PBEsol ΔSCF on r2SCAN+rVV10 geometries predicts that an N atom (bonded to 2 C and Hf, and to Zn of the surface) of intact adsorbed HfCp(NMe2)3 on InGaZnO4 (amorphous, bare surface) (at a coverage of 0.86/nm²) (remark: not checked against measurements; one small patch, and a learned potential made the glass) has a core-level N 1s binding-energy shift (relative to N bonded to 2 C and Hf in gaseous HfCp(NMe2)3, a mean over 3 such atoms) of 1.31 eV. HSE06 ΔSCF on r2SCAN+rVV10 geometries predicts that an N atom (bonded to H and 2 C, and to Al of the surface) of intact adsorbed HNEtMe on clean (0001)-oriented α-Al2O3 surface (at a coverage of 0.73/nm²) (remark: not checked against measurements) has a core-level N 1s binding-energy shift (relative to N bonded to H and 2 C in gaseous HNEtMe) of 1.48 eV. r2SCAN ΔSCF on r2SCAN+rVV10 geometries predicts that an N atom (in C6H16NSi; bonded to 2 C and Si) of reacted SiH3(NiPr2) (split into C6H16ClNSi (with Cl from the slab, with no bond to the surface) and H (on Ge)) on (100)-oriented Si0.5Ge0.5 in the 2×1 dimer reconstruction with one chemisorbed Cl at every dimer atom (at a coverage of 0.82/nm²) (remark: not checked against measurements; one random arrangement of the alloy; other products may be lower) has a core-level N 1s binding-energy shift (relative to N bonded to 2 C and Si in gaseous SiH3(NiPr2)) of -0.35 eV, an initial-state part of the N 1s shift (relative to N bonded to 2 C and Si in gaseous SiH3(NiPr2)) of 0.80 eV and a final-state (screening) part of the N 1s shift (relative to N bonded to 2 C and Si in gaseous SiH3(NiPr2)) of -1.15 eV. HSE06 ΔSCF gives an N atom (bonded to 3 Si at 1.73 to 1.77 Å; 2.8 Å from the defect's centre; 0.3 Å into the amorphous SiO2 from the interface) at a regular Si-Si bond with added S (charge 0; 0.9 Å into the Si from the interface) in a stack of nitrogen-containing SiO2 on the (001) surface of silicon (remark: atoms' shifts narrowly missed their lab check; one small model of the interface) a core-level N 1s binding-energy shift (relative to the same atom without the defect) of -0.11 eV. HSE06 ΔSCF on r2SCAN geometries gives the Hf-Hf pair (HfSi–HfSi) in β-silicon nitride (charge -2, atom: N with 1 Si at 1.63 Å and 2 Hf at 1.99 to 2.00 Å, 2.0 Å from the defect) (remark: such values missed their lab check) a core-level N 1s binding-energy shift (relative to the same site in the perfect crystal) of -2.95 eV and a core-level N 1s binding-energy shift (relative to the mean over N's sites in the perfect crystal) of -2.85 eV. PBEsol ΔSCF on r2SCAN geometries gives B on N's site in BN (F-43m) (charge +4, atom: N with 5 B at 1.53 to 1.80 Å, 1.6 Å from the defect) (remark: such values missed their lab check) a core-level N 1s binding-energy shift (relative to the perfect crystal) of 3.60 eV. PBEsol ΔSCF on HSE06 geometries predicts that an N atom (bonded to 1 H at 1.01 Å, 1 P at 1.70 Å and 1 Si at 1.73 Å; bonded to the added P; 0.5 Å into the amorphous Si3N4 from the interface) at a Si dangling bond (backed by three N) with P in place of the Si (charge 0; 2.1 Å into the amorphous Si3N4 from the interface) in a stack of SiO2/Si3N4 interface (remark: atoms' shifts narrowly missed their lab check; one small model of the interface) has a core-level N 1s binding-energy shift (relative to the same atom without the defect) of 0.22 eV, an initial-state part of the N 1s shift (relative to the same atom without the defect) of 0.43 eV and a final-state (screening) part of the N 1s shift (relative to the same atom without the defect) of -0.21 eV. PBEsol ΔSCF on HSE06 geometries predicts that an N atom (bonded to 4 Ga at 1.94 to 1.96 Å; 3.2 Å from the defect's centre; 4.2 Å into the GaN from the interface at the Ga face (0001) of GaN) at an N vacancy (charge 0; spin moment 1 μB; 4.2 Å into the GaN from the interface at the Ga face (0001) of GaN) in a stack of pseudomorphic Al0.25Ga0.75N on GaN(0001) (remark: atoms' shifts narrowly missed their lab check; one small model of the interface; the alloy is an ordered stand-in; the mean of any spin-split line) has a core-level N 1s binding-energy shift (relative to the mean line inside the GaN without the defect) of -0.11 eV. HSE06 ΔSCF on r2SCAN+rVV10 geometries predicts that an N atom (in C6H16HfN2; bonded to 2 C and Hf, and to Zr of the surface) of the adsorbed product of the step O-H* + O-Hf(NEtMe)3* → (O)2Hf(NEtMe)2* + HNEtMe (earlier: Hf(NEtMe)4 binds at O-H and loses NEtMe as HNEtMe) on monoclinic ZrO2(001) hydroxylated to 7.5 bridged OH groups/nm² (at a coverage of 0.93/nm²) (remark: not checked against measurements; the product may have lower forms) has a core-level N 1s binding-energy shift (relative to N bonded to 2 C and Hf in gaseous Hf(NEtMe)4) of -0.01 eV. RPBE ΔSCF on r2SCAN+rVV10 geometries gives an N atom (bonded to 2 C and Si; one of 2 alike) of intact adsorbed SiH2(NMe2)2 on Ir(111), with a quarter layer of O in fcc hollows (2×2) (coverage 0.98 per nm²) (remark: not checked against measurements; at best metastable, as a reacted form is lower) a core-level N 1s binding-energy shift (relative to N bonded to 2 C and Si in gaseous SiH2(NMe2)2, after adding the adsorbate-free surface's work function) of 0.09 eV. RPBE ΔSCF on r2SCAN+rVV10 geometries gives an N atom (in C6H14N; bonded to 2 C, and to 2 Co of the surface) of the adsorbed product of the step SiH3(NiPr2) → SiH3* + NiPr2* on clean Co(0001) surface (at a coverage of 1.19/nm²) (remark: not checked against measurements; the product may have lower forms) a core-level N 1s binding-energy shift (relative to N bonded to 2 C and Si in gaseous SiH3(NiPr2), after adding the adsorbate-free surface's work function) of -1.12 eV. r2SCAN ΔSCF on r2SCAN+rVV10 geometries predicts that an N atom (in a molecule with no bond to the surface; bonded to H and 2 C) of intact adsorbed imidazole on OH/H-terminated Si(100)-(2×1) (one of each per dimer, all OH on the same side of the dimer row) (at a coverage of 0.85/nm²) (remark: not checked against measurements; the surface is metastable, as it has a lower form) has a core-level N 1s binding-energy shift (relative to N bonded to H and 2 C in gaseous imidazole) of -0.55 eV, an initial-state part of the N 1s shift (relative to N bonded to H and 2 C in gaseous imidazole) of 0.86 eV and a final-state (screening) part of the N 1s shift (relative to N bonded to H and 2 C in gaseous imidazole) of -1.41 eV. r2SCAN ΔSCF on HSE06 geometries predicts that an N atom (bonded to 3 Si at 1.71 to 1.78 Å; 4.8 Å from the defect's centre; 5.3 Å into the amorphous Si3N4 from the interface at the N face (000-1) of GaN) at an N vacancy (charge 0; spin moment 1 μB; 5.1 Å into the amorphous Si3N4 from the interface at the Ga face (0001) of GaN) in a stack of Si3N4/GaN (polar faces) (remark: atoms' shifts narrowly missed their lab check; one small model of the interface; the mean of any spin-split line; includes a wider rearrangement of the stack; atoms move off their sites; a lower structure may be missing; includes this model's interface dipole) has a core-level N 1s binding-energy shift (relative to the mean line inside the GaN without the defect) of -0.12 eV. PBEsol ΔSCF on HSE06 geometries gives an N atom (bonded to 1 Si at 1.88 Å and 3 Ga at 1.89 to 1.97 Å; bonded to the added Si; 1.6 Å into the GaN from the interface at the Ga face (0001) of GaN) at a Ga dangling bond (backed by three N) with Si in place of the Ga (charge 0; 0.6 Å into the GaN from the interface at the Ga face (0001) of GaN) in a stack of SiO2/GaN (polar faces) (remark: atoms' shifts narrowly missed their lab check; one small model of the interface) a core-level N 1s binding-energy shift (relative to the same atom without the defect) of 0.14 eV, an initial-state part of the N 1s shift (relative to the same atom without the defect) of 0.25 eV and a final-state (screening) part of the N 1s shift (relative to the same atom without the defect) of -0.11 eV. HSE06 ΔSCF predicts that an N atom (bonded to 1 H at 1.01 Å, 1 Al at 1.90 Å and 2 Ga at 1.97 Å; bonded to the added H; 6.4 Å into the Al0.25Ga0.75N from the interface at the N face (000-1) of Al0.25Ga0.75N) at interstitial H (charge +1; 5.4 Å into the Al0.25Ga0.75N from the interface at the N face (000-1) of Al0.25Ga0.75N) in a stack of Al0.25Ga0.75N(0001)–Al2O3 interface structure (remark: atoms' shifts narrowly missed their lab check; one small model of the interface; the glass has partly ordered) has a core-level N 1s binding-energy shift (relative to the mean line inside the Al0.25Ga0.75N without the defect) of 1.39 eV. r2SCAN ΔSCF on r2SCAN+rVV10 geometries predicts that an N atom (bonded to 2 C and Sn; one of 2 alike) of intact adsorbed Sn(NMe2)4 on clean (10-10) surface of GaN (at a coverage of 1.01/nm²) (remark: not checked against measurements) has a core-level N 1s binding-energy shift (relative to N bonded to 2 C and Sn in gaseous Sn(NMe2)4) of -0.36 eV, an initial-state part of the N 1s shift (relative to N bonded to 2 C and Sn in gaseous Sn(NMe2)4) of 0.73 eV and a final-state (screening) part of the N 1s shift (relative to N bonded to 2 C and Sn in gaseous Sn(NMe2)4) of -1.09 eV. PBEsol ΔSCF on r2SCAN+rVV10 geometries predicts that an N atom (bonded to H, N and C) of intact adsorbed benzotriazole on bare monoclinic HfO2(-111) (coverage 0.76 per nm²) (remark: not checked against measurements; at best metastable, as a reacted form is lower) has a core-level N 1s binding-energy shift (relative to N bonded to H, C and N in gaseous benzotriazole) of 0.70 eV. RPBE ΔSCF on r2SCAN+rVV10 geometries gives an N atom (in C8H20N2Si; bonded to H, C and Si, and to Ru of the surface) of reacted SiH2(NHtBu)2 (split into C8H21N2Si (on Ru) and H (on Ru)) on clean Ru(0001) surface (at a coverage of 0.63/nm²) (remark: not checked against measurements; other products may be lower) a core-level N 1s binding-energy shift (relative to N bonded to H, C and Si in gaseous SiH2(NHtBu)2, after adding the adsorbate-free surface's work function) of -0.11 eV. r2SCAN ΔSCF on r2SCAN+rVV10 geometries gives an N atom (in C4H12N2Sn; bonded to 2 C and Sn) of the adsorbed product of the step O-H* + O-Sn(NMe2)3* → (O)2Sn(NMe2)2* + HNMe2 (earlier: Sn(NMe2)4 binds at O-H and loses NMe2 as HNMe2) on hydroxylated rutile SnO2(110) slab, 4.7 terminal OH and 4.7 μ-OH per nm² (at a coverage of 0.78/nm²) (remark: not checked against measurements; the product may have lower forms) a core-level N 1s binding-energy shift (relative to N bonded to 2 C and Sn in gaseous Sn(NMe2)4) of 0.30 eV, an initial-state part of the N 1s shift (relative to N bonded to 2 C and Sn in gaseous Sn(NMe2)4) of 1.18 eV and a final-state (screening) part of the N 1s shift (relative to N bonded to 2 C and Sn in gaseous Sn(NMe2)4) of -0.88 eV. RPBE ΔSCF on r2SCAN+rVV10 geometries gives an N atom (bonded to H, C and Si, and to Cu of the surface) of intact adsorbed SiH2(NHtBu)2 on clean Cu(111) surface (at a coverage of 0.67/nm²) (remark: not checked against measurements) a core-level N 1s binding-energy shift (relative to N bonded to H, C and Si in gaseous SiH2(NHtBu)2, after adding the adsorbate-free surface's work function) of -0.30 eV. r2SCAN ΔSCF on r2SCAN+rVV10 geometries gives an N atom (in NH2; bonded to 2 H, and to 2 W of the surface) of the adsorbed product of the step NH3 → NH2* + H* (NH3 dissociates at a bond to H) on clean W(110) surface (at a coverage of 0.88/nm²) (remark: not checked against measurements; the product may have lower forms) a core-level N 1s binding-energy shift (relative to N bonded to 3 H in gaseous NH3, after adding the adsorbate-free surface's work function) of -2.39 eV, an initial-state part of the N 1s shift (relative to N bonded to 3 H in gaseous NH3, after adding the adsorbate-free surface's work function) of 1.92 eV and a final-state (screening) part of the N 1s shift (relative to N bonded to 3 H in gaseous NH3, after adding the adsorbate-free surface's work function) of -4.31 eV. r2SCAN ΔSCF on r2SCAN+rVV10 geometries gives an N atom (in NH2; bonded to 2 H, and to Ti of the surface; accepting an H bond from O) of the adsorbed product of the step NH3 → NH2* + H* (NH3 dissociates at a bond to H) on bare rutile TiO2(110) (coverage 0.87 per nm²) (remark: not checked against measurements; the product may have lower forms) a core-level N 1s binding-energy shift (relative to N bonded to 3 H in gaseous NH3) of -2.00 eV, an initial-state part of the N 1s shift (relative to N bonded to 3 H in gaseous NH3) of 1.32 eV and a final-state (screening) part of the N 1s shift (relative to N bonded to 3 H in gaseous NH3) of -3.32 eV. PBEsol ΔSCF on r2SCAN+rVV10 geometries predicts that an N atom (in C12H30N4W; bonded to 2 C and W) of reacted W(NtBu)2(NMe2)2 (split into C10H24N3W (on N and Ta) and C2H6N (on Ta)) on clean cubic TaN(100) in a distorted geometry (at a coverage of 0.65/nm²) (remark: not checked against measurements; the thin slab distorts; the surface is metastable, as it has a lower form; the slab is probably too thin, so it may be 0.4 eV off; other products may be lower; the hole is probably overscreened in this small cell) has a core-level N 1s binding-energy shift (relative to N bonded to 2 C and W in gaseous W(NtBu)2(NMe2)2, after adding the adsorbate-free surface's work function) of -1.07 eV. PBEsol ΔSCF on r2SCAN+rVV10 geometries gives an N atom (bonded to H and 2 Si, and to La of the surface) of intact adsorbed SiMe3(NHSiMe3) on bare hexagonal La2O3(0001) (coverage 0.83 per nm²) (remark: not checked against measurements; a little less sure, as it converged slowly) a core-level N 1s binding-energy shift (relative to N bonded to H and 2 Si in gaseous SiMe3(NHSiMe3)) of -0.46 eV. r2SCAN ΔSCF on HSE06 geometries predicts that an N atom (bonded to 1 Si at 1.79 Å and 3 Ga at 1.98 to 2.03 Å; bonded to the added Si; 1.5 Å into the GaN from the interface at the Ga face (0001) of GaN) at a Ga dangling bond (backed by three N) with Si in place of the Ga (charge +1; spin moment 1 μB; 1.0 Å into the GaN from the interface at the Ga face (0001) of GaN) in a stack of GaN(0001)–Al2SiO5 interface structure (remark: atoms' shifts narrowly missed their lab check; one small model of the interface; the mean of any spin-split line) has a core-level N 1s binding-energy shift (relative to the mean line inside the GaN without the defect) of 1.12 eV. HSE06 ΔSCF on r2SCAN geometries gives the N-Si pair (NC–SiC) in 4H-silicon carbide (#186) (4H polytype, charge +1, on the C site with 4 Si at 1.89 Å and the C site with 4 Si at 1.88 to 1.90 Å, atom: N with 4 Si at 1.88 to 1.92 Å, part of the defect) (remark: such values missed their lab check) a core-level N 1s binding-energy shift (relative to N on C's site at charge +1) of -0.05 eV. PBEsol ΔSCF on r2SCAN+rVV10 geometries predicts that an N atom (in C2H6N; bonded to 2 C, and to 2 Ta of the surface) of the adsorbed product of the step Ti(NMe2)4 → Ti(NMe2)3* + NMe2* on clean Ta(110) surface (at a coverage of 0.81/nm²) (remark: not checked against measurements; the product may have lower forms) has a core-level N 1s binding-energy shift (relative to N bonded to 2 C and Ti in gaseous Ti(NMe2)4, after adding the adsorbate-free surface's work function) of 0.62 eV. HSE06 ΔSCF on r2SCAN+rVV10 geometries predicts that an N atom (in C6H18N3Zr; bonded to 2 C and Zr; one of 3 alike) of the adsorbed product of the step O-H* + Zr(NMe2)4 → O-Zr(NMe2)3* + HNMe2 on hydroxylated wurtzite ZnO(10-10) bearing terminal OH, bridging OH and H2O at 3.0, 3.0 and 3.0 per nm² respectively (at a coverage of 0.75/nm²) (remark: not checked against measurements; the product may have lower forms) has a core-level N 1s binding-energy shift (relative to N bonded to 2 C and Zr in gaseous Zr(NMe2)4) of -0.71 eV. HSE06 ΔSCF on r2SCAN geometries predicts that the Mg-N pair (MgGa–NAs) in ZB gallium arsenide (charge -1, atom: N with 3 Ga at 2.02 Å and 1 Mg at 2.12 Å, part of the defect) (remark: such values missed their lab check; one k-point can split like atoms by about 0.3 eV) has a core-level N 1s binding-energy shift (relative to N on As's site at charge 0) of -0.68 eV. PBEsol ΔSCF on r2SCAN+rVV10 geometries predicts that an N atom (in C12H31GaN3; bonded to 2 C and Ga) of reacted Ga(NEt2)3 (turned into C12H31GaN3 (with H from the slab, on O)) on α-cristobalite SiO2(101) with 4.9 single silanols per nm² (coverage 0.61 per nm²) (remark: not checked against measurements; other products may be lower) has a core-level N 1s binding-energy shift (relative to N bonded to 2 C and Ga in gaseous Ga(NEt2)3) of -0.06 eV. r2SCAN ΔSCF gives an N atom (bonded to 5 Ti at 2.04 to 2.22 Å; 3.7 Å from the defect's centre; in the electrode's outer plane) at La on Si's site (2.9 Å into the amorphous SiO2 from the electrode's outer plane) in a stack of amorphous SiO2 sandwiched between TiN(001) electrodes with 1.7 additional O atoms/nm² (remark: atoms' shifts narrowly missed their lab check; one small model of the interface; atoms move off their sites) a core-level N 1s binding-energy shift (relative to the same atom without the defect) of -0.69 eV. PBEsol ΔSCF on r2SCAN+rVV10 geometries predicts that an N atom (in C4H13N2Si; bonded to 2 C and Si; accepting an H bond from O) of the adsorbed product of the step O-H* + SiH(NMe2)3 → O-SiH(NMe2)2* + HNMe2 on Ge(100)-(2×1), with one OH and one H on each dimer, and every OH on the same side of the row (coverage 0.78 per nm²) (remark: not checked against measurements; the product may have lower forms) has a core-level N 1s binding-energy shift (relative to N bonded to 2 C and Si in gaseous SiH(NMe2)3) of -0.28 eV.